Ru substituting for Fe in MnFe2Ni2 [R-3m] (1 in 14) was studied in DFT (PBEsol) (remark: doubtful), where its net spin moment of the cell equals 49 μB.

Within DFT (PBEsol), the (0001) surface of Pt2Te [P63/mmc] (4.3 Å film) is found to have a density of states within about 0.2 eV of the Fermi level of 0.719 states/eV per atom.

Within rVV10, W2V2S7Se [Cm] (remark: doubtful: it relaxed to a cell whose proportions differ from the given one's by over 8%) is found to have a density of states within about 0.4 eV of the Fermi level of 0.284 states/eV per atom, a spin polarisation near the Fermi level of -36.63 % and a largest spin moment on one atom of 0.766 μB.

Within TM, ZrTi2Pt2NiGe3 [Cm] (remark: doubtful: it includes the strain energy of another functional's geometry) is found to have an energy of mixing from Ti3Pt2NiGe3 and Zr3Pt2NiGe3 in the Imm2 structure of 13.78 meV/atom.

The point defect Sr_K in potassium carbodiimide (K2CN2) [C2/m] (substituted fraction x = 1/14) was studied in r2SCAN meta-GGA, where its lattice constant a equals 5.804 Å, its lattice constant b equals 5.732 Å, its lattice constant c equals 5.871 Å, its mean distance from the doped site to its 10 nearest neighbours equals 2.930 Å and its change in volume per atom equals 2.836 %.

The point defect V_Zr× (site 1 of 2) in Hf3Zr2N5 [Cm] (30-atom cell, μi = μi(pure element)) was studied in TM (remark: doubtful: it includes the strain energy of another functional's geometry), where its defect formation energy equals 3.40 eV.

Within MACE-MPA-0 (machine-learned potential), Y4ZnC2Bi [P-6m2] is found to have an elastic constant C44 of 25.78 GPa, a Poisson's ratio (Hill average) of 0.295, a longitudinal speed of sound in a polycrystal of 4.335 km/s, a transverse speed of sound in a polycrystal of 2.336 km/s and an elastic Debye temperature of 275.9 K.

FeB-type zirconium monogermanide(1 1 0) surface (slab thickness = 6.8 Å) was studied in HSE06 hybrid DFT, where its density of states within about 0.2 eV of the Fermi level equals 0.435 states/eV per atom.

Within DFT (PBEsol), InSn3Bi [P21/m] is found to have a density of states within about 0.2 eV of the Fermi level of 0.522 states/eV per atom.

Within r2SCAN meta-GGA, a neutral Au vacancy in La2Rh3Au [R-3m] (24-atom cell, from the pure elements) is found to have a defect formation energy of 2.35 eV.

Within r2SCAN meta-GGA, Zr2FeSi2(1 0 0) surface [P4/mbm] (slab thickness = 12.3 Å) is found to have a surface energy of 2.19 J/m².

Within DFT (PBEsol), the point defect Mg_i× in Ca2MgPt7P3 [I-4m2] (26-atom cell, μi = μi(pure element)) is found to have a defect formation energy of -0.14 eV.